Calculated properties

When In0.4Ga0.6Sb (alloy, F-43m) is measured, the band gap is 0.4 eV (polycrystal, 300 K, electrical and optical). ordered In0.4Ga0.6Sb (space group C2) was studied in r2SCAN, where its calculated widest gap near the Fermi level equals 0.214 eV and its calculated gap between filled and empty levels equals 0.214 eV.
Gallium at the tin position (Ga_Sn) (site 1 of 2) in Sn2GeSiO8 (space group Cmm2) (on 1 of 8 sublattice sites) was studied in PBE+D3(BJ), where its calculated widest gap near the Fermi level equals 1.198 eV and its calculated gap between filled and empty levels equals 0.000 eV.
HfZr2TiO8 (space group I-42m) was studied in HSE06, where its calculated widest gap near the Fermi level equals 5.006 eV and its calculated gap between filled and empty levels equals 5.006 eV.
Experimentally, AlAs (phase not stated) has a band gap of 2.2 eV (at 0 or 4 K). WZ AlAs was studied in PBE+D3(BJ), where its calculated widest gap near the Fermi level equals 1.731 eV and its calculated gap between filled and empty levels equals 1.731 eV.